First-principles data

K3Cu8Co2S8 [I4/mmm, #139]
functional: r2SCAN
mean atomic volume: 17.6 Å³ per atom

AgBi2GaO5 [P-1, #2]
functional: r2SCAN+rVV10
mass density: 8.35 g cm⁻³
energy above the lowest-energy combination of other phases: 73 meV/atom
cohesion energy: 4.16 eV per atom

SrAcFeReO6 [P4/mmm, #123]
functional: r2SCAN+U
largest local moment: 3.89 Bohr magnetons
saturation magnetization: 0.00 T
energy by which FM order is favored over the best competing order: -323 meV per magnetic atom

NiCo3S4 [P-3m1, #164]
functional: r2SCAN+rVV10
enthalpy of formation: -0.49 eV per atom

LiZn2ScS4 [Pmn21, #31], (101)-oriented surface
functional: r2SCAN+rVV10
surface energy γ: 0.63 J/m²

ScTi3Sb4 [P-3m1, #164]
functional: PET-MAD, harmonic, on a structure that the potential relaxed and DFT didn't
lowest Γ-point optical phonon frequency from a machine-learned potential (negative if imaginary): 88 cm-1
highest zone-centre mode wavenumber from an ML force field neglecting LO/TO splitting: 250 cm-1
MLIP-predicted frequency of the softest cell-doubling mode (negative for an unstable mode): 22 cm-1
MLIP minimum phonon frequency ω_min (negative if imaginary, otherwise 0): 0 cm-1
maximum phonon frequency (machine-learning potential): 252 cm-1
average phonon frequency from a machine-learning interatomic potential: 155 cm-1

Fe11O16 [Cm, #8]
functional: r2SCAN+U
enthalpy of formation: -1.60 eV per atom

Cd3RhO6 [Ia-3, #206]
functional: r2SCAN
G: 45 GPa
Young's modulus (Y): 121 GPa